- InAl$_2$As$_3$ (P3m1): PBE shear modulus (Hill average) 34.06 GPa, Young's modulus (Hill average) 86.06 GPa, elastic constant C11 111.7 GPa, elastic constant C12 37.74 GPa, elastic constant C13 31.33 GPa
- MnCoS (P$\bar{4}$3m): SevenNet-l3i5 (machine-learned potential) shear modulus (Hill average) 23.08 GPa, Young's modulus (Hill average) 66.05 GPa, highest zone-centre vibration of the computed cell 378.8 cm⁻¹, energy relative to the F-43m order 72.45 meV/atom, Poisson's ratio (Hill average) 0.431